Calculated properties

Within DFT-PBEsol, W in Im-3m, #229 (r2SCAN structure) is found to have a product ρλ of resistivity and mean free path (constant mean free path) of 8.10 ×10⁻¹⁶ Ω m². Y3Ni4B4C3 in I4/mmm, #139 (r2SCAN structure) was studied in DFT-PBEsol, where its product ρλ of resistivity and mean free path (constant mean free path, along a) equals 17.4 ×10⁻¹⁶ Ω m², its product ρλ of resistivity and mean free path (constant mean free path, along c) equals 26.7 ×10⁻¹⁶ Ω m² and its product ρλ of resistivity and mean free path (constant mean free path, from the conductivity's mean over directions) equals 19.7 ×10⁻¹⁶ Ω m².